DFT results

| Crystal | Space group | System | Functional | Seebeck coefficient α for a doping density of 1e+18/cm³ at 900 K [μV K⁻¹] | Seebeck coefficient α for a doping density of 1e+19/cm³ at 900 K [μV K⁻¹] | Seebeck coefficient α for a doping density of 1e+20/cm³ at 900 K [μV K⁻¹] | Seebeck coefficient α for a doping density of 1e+21/cm³ at 900 K [μV K⁻¹] |
|---|---|---|---|---|---|---|---|
| Sr₂Ca(BO₃)₂ | No. 12 | holes | HSE06 with spin–orbit coupling | 764 | 566 | 368 | 179 |